First-principles data

## freestanding anatase (I41/amd) TiO2 (101) slab with 4 cation layers, at +2% biaxial strain, bare
r2SCAN+rVV10 results
remark: not checked against measurements; these methods wrongly put other TiO2 phases below rutile
energy relative to the bulk rutile (P42/mnm) phase without strain: 297.2 meV per cation
energy of the equally strained crystal that it was cut from relative to the bulk rutile (P42/mnm) phase without strain: 20.8 meV per cation